Compound; Symmetry; Functional; Elastic constant C44 [GPa]; Elastic constant C55 [GPa]; Elastic constant C66 [GPa]; Elastic constant C15 [GPa]; Elastic constant C25 [GPa]; Elastic constant C35 [GPa]
MgNiAu2O6; C2/c, monoclinic; r²SCAN+U; 68.9; 80.8; 66.9; 0.4; 13.3; 5.3